Calculated properties

Ba2SeCl2 (space group P-3m1) / DFT-r2SCAN / mass per unit volume 4.10 g cm⁻³ / decomposition energy ΔEd (compound minus competing phases) 27 meV atom⁻¹ / cohesive energy of the solid 4.54 eV atom⁻¹
AgCuF₆ (space group P312, trigonal) / DFT-r2SCAN / enthalpy of formation -1.40 eV atom⁻¹